Computed values

With DFT-PBEsol, we obtain for WTiSi2C4 in P3m1 (remark: without LO-TO splitting) a maximum zone-center phonon frequency (no LO-TO splitting) of 843 1/cm.
With DFT-PBEsol, we obtain for MgGeN2 in No. 122 (remark: without LO-TO splitting) a maximum zone-center phonon frequency (no LO-TO splitting) of 736 1/cm.
Calculations on RbLiCl2 in P4/nmm (+2.4% uniaxial strain along [001]) with r2SCAN+D3(BJ) (remark: without LO-TO splitting) yield a maximum zone-center phonon frequency (no LO-TO splitting) of 389 1/cm.
Calculations on NbSe2 in No. 166 with optB88-vdW (remark: without LO-TO splitting) yield a maximum zone-center phonon frequency (no LO-TO splitting) of 292 1/cm.
Calculations on GaScMg3O6 in No. 160 with DFT-PBEsol (remark: without LO-TO splitting) yield a maximum zone-center phonon frequency (no LO-TO splitting) of 684 1/cm.
With SG4, we obtain for MgSrBaAs2 in No. 36 (remark: without LO-TO splitting) a maximum zone-center phonon frequency (no LO-TO splitting) of 274 1/cm.
Calculations on Al5As4Sb in No. 160 with GFN1-xTB (tight binding) (remark: without LO-TO splitting) yield a maximum zone-center phonon frequency (no LO-TO splitting) of 407 1/cm.
Calculations on Sn2Si3C4Ge in No. 160 (at 6 gigapascals) with DFT-PBEsol (remark: without LO-TO splitting) yield a maximum zone-center phonon frequency (no LO-TO splitting) of 854 1/cm.
Calculations on AlIn3As3Sb in No. 25 (at 2 gigapascals) with CHGNet 0.3.0 (machine-learned potential) (remark: doubtful: it relaxed to a cell whose proportions differ from the given one's by over 8%; without LO-TO splitting) yield a maximum zone-center phonon frequency (no LO-TO splitting) of 242 1/cm.
With rVV10, we obtain for Mo3ZrSe2Te6 in No. 156 (remark: without LO-TO splitting) a maximum zone-center phonon frequency (no LO-TO splitting) of 284 1/cm.
Calculations on Na2GeMoN4 in No. 82 (+0.8% axial strain in the [001] direction) with DFT-PBEsol (remark: without LO-TO splitting) yield a maximum zone-center phonon frequency (no LO-TO splitting) of 958 1/cm.
With DFT-PBEsol, we obtain for LuKO2 in No. 166 (remark: without LO-TO splitting) a maximum zone-center phonon frequency (no LO-TO splitting) of 490 1/cm.
With rVV10, we obtain for NbHfSe4 in No. 10 (remark: without LO-TO splitting) a maximum zone-center phonon frequency (no LO-TO splitting) of 251 1/cm.
Calculations on VNi in No. 221 with vdW-DF2 (remark: without LO-TO splitting) yield a maximum zone-center phonon frequency (no LO-TO splitting) of 149 1/cm.
Calculations on CoVSi in No. 216 with DFT-HSE06 (remark: without LO-TO splitting) yield a maximum zone-center phonon frequency (no LO-TO splitting) of 383 1/cm.
With DFT-r2SCAN, we obtain for Ga2Al2P3Sb in R3m (+6.75% shear strain between [0001] and [1-100]) (remark: without LO-TO splitting) a maximum zone-center phonon frequency (no LO-TO splitting) of 445 1/cm.
With DFT-HSE06, we obtain for Ni2GeSb in No. 187 (remark: without LO-TO splitting) a maximum zone-center phonon frequency (no LO-TO splitting) of 278 1/cm.
Calculations on Au2Ni4MnMgN2 in No. 139 ((100)-plane biaxial strain: -3%) with DFT-r2SCAN (remark: not the ground state; without LO-TO splitting) yield a maximum zone-center phonon frequency (no LO-TO splitting) of 726 1/cm.
With DFT-HSE06, we obtain for Sn2AgNi2Pd in No. 65 (remark: without LO-TO splitting) a maximum zone-center phonon frequency (no LO-TO splitting) of 246 1/cm.
With DFT-r2SCAN, we obtain for Ga5P3Sb2 in No. 160 (+0.8% axial strain in the [11-20] direction) (remark: without LO-TO splitting) a maximum zone-center phonon frequency (no LO-TO splitting) of 364 1/cm.
Calculations on ZnAg3La4 in No. 123 with DFT-PBEsol (remark: without LO-TO splitting) yield a maximum zone-center phonon frequency (no LO-TO splitting) of 118 1/cm.
With DFT-PBEsol, we obtain for Cd2Pb2S3Te in No. 6 (+4.5% axial strain in the [010] direction) (remark: without LO-TO splitting) a maximum zone-center phonon frequency (no LO-TO splitting) of 288 1/cm.
Calculations on SnSi3Ge6 in No. 8 (+2.25% [010]/[100] shear strain) with GFN1-xTB (tight binding) (remark: without LO-TO splitting) yield a maximum zone-center phonon frequency (no LO-TO splitting) of 348 1/cm.
With DFT-r2SCAN, we obtain for Sn2NiAuPd in No. 156 (+1% biaxial strain parallel to (10-10), zero out-of-plane strain) (remark: without LO-TO splitting) a maximum zone-center phonon frequency (no LO-TO splitting) of 199 1/cm.